Calculated properties

r2SCAN+rVV10 run on α-AlF3(01-12), 5c site, ligand transfer F* + Sn(acac)2 → acac* + SnF(acac), which hands acac to a top Al atom (originally bonded to 5 F), 1.92 nm² slab cell finished: length of the new O-Al bond in the product = 1.78 Å
r2SCAN+rVV10 run on amorphous Al2O3 with 7.2 OH/nm², reaction C2H5O* + H2O → EtOH + OH* at a full inhibitor layer of ethanol (bound by EtOH + OH* → C2H5O* + H2O; 5.4 per nm²), in-plane cell area 1.11 nm² (remark: one patch of a glass that a learned potential made; the reference surface relaxed to a lower form; the slab has a lower form) finished: length of the new O-Al bond in the product = 1.78 Å
r2SCAN+rVV10 run on clean AlN(000-1)-2×2 with Al adatoms, reaction H2O(g) → OH* + H* (dissociative adsorption; OH goes to the Al adatom and H to the N rest atom) at an adatom and the nearest rest atom (bare Al and bare N), 1.00 nm² cell finished: length of the new O-Al bond in the product = 1.70 Å, length of the new H-N bond in the product = 1.02 Å